First-principles data

AlInPSb (space group P3m1), neutral phosphorus-on-aluminum antisite, 36-atom cell | PBE (remark: doubtful) | M_tot per cell: 0.202 μB | maximum local spin moment: 0.028 μB
hexagonal lanthanum oxysulfide (space group P-3m1), neutral hydrogen in an interstitial position, 30-atom cell | LDA | M_tot per cell: 1 μB | maximum local spin moment: 0.218 μB
Bi3SbTe6, neutral Bi vacancy (site 1 of 3) in a sheet, 20-atom cell | r2SCAN (remark: doubtful) | M_tot per cell: 0.333 μB | maximum local spin moment: 0.080 μB
HfO4Sn (space group Cmmm), substitutional nitrogen on the oxygen site (next to 2 Hf and 1 Sn), under -0.8% of biaxial strain in the (010) plane ({110} on the underlying tetragonal axes), 25% N | PBE | M_tot per cell: 1 μB | maximum local spin moment: 0.612 μB
BeO4Zn3 (space group Cm), substitutional copper on the zinc site (site 2 of 3), 8.33% Cu | PBE | M_tot per cell: 1.001 μB | maximum local spin moment: 0.550 μB
Ga4Se3S (space group P3m1), As substituting for S, 1 in 4 | r2SCAN+D3(BJ) (remark: doubtful) | M_tot per cell: 0.222 μB | maximum local spin moment: 0.031 μB
Co3Fe3Si2 (space group R3m), substitutional arsenic on the silicon site (next to 5 Co and 3 Fe), 12.5% As | PBE | M_tot per cell: 43.41 μB | maximum local spin moment: 2.825 μB
KBBF (BBe2F2KO3) (space group R32), neutral missing beryllium atom, 36-atom cell | revPBE | M_tot per cell: 2 μB | maximum local spin moment: 0.254 μB
Al2NP (space group P3m1), substitutional silicon on the phosphorus site, 1 in 9 | SCAN (remark: doubtful: the moment doesn't fit the electron count, so bands are partly filled on this k-mesh) | M_tot per cell: 0.656 μB | maximum local spin moment: 0.104 μB
bismuth telluroiodide (space group P3m1), neutral iodine-on-tellurium antisite, 27-atom cell | PBE+D3 (remark: doubtful) | M_tot per cell: 0.236 μB | maximum local spin moment: 0.053 μB
AlCuO6Ti2 (space group R3), neutral missing copper atom, 40-atom cell | PBEsol | M_tot per cell: 1 μB | maximum local spin moment: 0.262 μB
O4TiV (space group Cmmm), neutral oxygen self-interstitial, 24-atom cell | HSE06 | M_tot per cell: 2 μB | maximum local spin moment: 0.735 μB
HfS2Se2Zr (space group P3m1), substitutional nitrogen on the sulfur site (next to 3 Zr), 1 in 8 | PBE+D3(BJ) (remark: doubtful) | M_tot per cell: 0.101 μB | maximum local spin moment: 0.014 μB
CdHg3Te6Zn2 (space group P3m1), neutral missing mercury atom (site 1 of 3), 36-atom cell | optB86b-vdW (remark: doubtful) | M_tot per cell: 0.432 μB | maximum local spin moment: 0.051 μB
CdHg3MgS5 (space group Imm2), substitutional silver on the mercury site (site 3 of 3), 16.7% Ag | revPBE+D3(BJ) (remark: doubtful) | M_tot per cell: 0.000 μB | maximum local spin moment: 0.000 μB
cubic cesium silver indium chloride, neutral missing cesium atom, 30-atom cell | PBE+D3(BJ) (remark: doubtful) | M_tot per cell: 0.183 μB | maximum local spin moment: 0.058 μB